DFT results

| formula | space group | case | method | remark | result |
|---|---|---|---|---|---|
| one C atom on free-standing graphene with a divacancy whose 4 rim atoms are replaced by N and O in turn | - | - | HSE06-D3(BJ) on r²SCAN+rVV10 geometries | r2SCAN+rVV10 missed the one such barrier measured; changing places with one of the sheet's atoms may be far easier; partly strain, at r2SCAN+rVV10's lattice constant | energy relative to the free atom (at the transition state for passing through) -2.09 eV; energy relative to an adatom on the pristine sheet (at the transition state for passing through) -1.12 eV |
| parallel-plate capacitor of wurtzite-type Al0.67Sc0.33N(0001) with both Pt(111) plates grounded | - | 8 cation planes thick, ordered alloy with zigzag chains of the rarer cation, fcc Pt strained to fit the film, abrupt single-domain model, with Hf in place of all the outermost cations at its top interface, polarized toward the top interface | PBEsol with a finer k-mesh on r²SCAN+rVV10 geometries | the same calculation in HSE06 missed its lab check | electron barrier (interface that the polarization points away from) 1.29 eV; electron barrier (interface that the polarization points toward) 0.76 eV; hole barrier (interface that the polarization points away from) 1.26 eV; hole barrier (interface that the polarization points toward) 1.79 eV |
| alpha-quartz GeO2 | P3_121, #152 | Hf–F complex (Hf_Ge–F_O), charge 0, spin 1/2, about C1 symmetry, nucleus: O with 2 Ge at 1.74 to 1.77 Å, 1.77 Å from the atom with the most spin, the lower in isotropic coupling's size of 2 such | DD-PBE0 on HSE06 geometries | this charge is never the stable one | isotropic ¹⁷O hyperfine coupling a -62.1 MHz; axial ¹⁷O hyperfine coupling b (A∥ = a + 2b) -10.6 MHz; quadrupole coupling eQVzz/h of ¹⁷O -7.81 MHz; net spin on the atom (in its Voronoi cell) 0.063 electrons |
| Ru(hfac)2(CO)2 adsorbed on Ru(0001) precovered with 5.0 H per nm² | - | 1.59 nm² cell, hfac: hexafluoroacetylacetonate | rev-vdW-DF2 | the search may have missed a lower arrangement of the layer | net Bader charge on the adsorbate -1.77 e; work function change on adsorption 0.25 eV; highest harmonic wavenumber of the adsorbate 3060 cm-1 |
| hydroxylated monoclinic ZrO2(-111), with 4.5 bridging OH per nm² | - | surface O atom (bonded to H and Zr; accepting an H bond from O; 0.4 Å above the adsorbate-free surface's top heavy atom) beside intact adsorbed SiH(NMe2)3, coverage 0.75 per nm² | r²SCAN ΔSCF on r²SCAN+rVV10 geometries | its lab check passed, but had no case like this; a bond of the surface opens | core-level O 1s binding energy (from the vacuum level of the adsorbate-free surface, calibrated to one measured line) 535.37 eV; core-level O 1s binding-energy shift (relative to the substrate's own line) 0.71 eV; initial-state part of the O 1s shift (relative to the substrate's own line) -0.30 eV; final-state (screening) part of the O 1s shift (relative to the substrate's own line) 1.01 eV |
| tetragonal (P42/nmc) Hf0.5Zr0.5O2 with Si on 6.25% of the cation sites and Ce on 6.25% of the cation sites | - | stress-free, one quasi-random Hf14Zr14Si2Ce2O64 cell | DFT-PBEsol | not checked against measurements; the tetragonal cell is distorted, and is tetragonal only on average; the cell is held, and may deform if free | mean optical permittivity 5.38 |
| 2H-AlN | - | vacancy–Mg complex (V_Al–Mg_Al), charge -1, spin 3/2, about Cs symmetry, nucleus: N with 3 Al at 1.86 to 1.89 Å, 3.49 Å from the atom with the most spin, mean of 2 alike | DFT-HSE06 | - | net p spin on the atom (in its PAW sphere) 0.484 electrons |
| 4H-SiC | P63mc | Pt on Si's site, 4H polytype, charge -1, spin 3/2, on the hexagonal site of Si, about C3v symmetry, nucleus: Pt with 4 C at 2.07 to 2.09 Å, part of the defect and with the most spin | PBEsol on HSE06 geometries | - | net spin on the atom (in its Voronoi cell) 0.911 electrons |